At the LAK on r2SCAN geometries level, an In atom (with a share of the trapped electrons; neighbours O at 2.14, 2.17, 2.19, 2.21 and 2.24 Å; nearest metal Ga at 2.74 Å; 4.63 Å from the defect) at interstitial H (charge -1; as a hydroxyl; nearest metals Ga at 2.5 Å, Ga at 2.7 Å, In at 2.8 Å, Ga at 3.2 Å and Zn at 3.2 Å) in glassy InGaZnO4 (remark: such values missed their lab check, which had only other elements; a learned potential made the glass; it may ionize in a larger cell; metals trap two of the electrons, and in HSE06 such forms are almost never as stable as charge +1; includes a lasting rearrangement of the glass) shows a C_Q(¹¹⁵In) of 166 MHz and an asymmetry parameter of the nuclear quadrupole interaction of 0.75.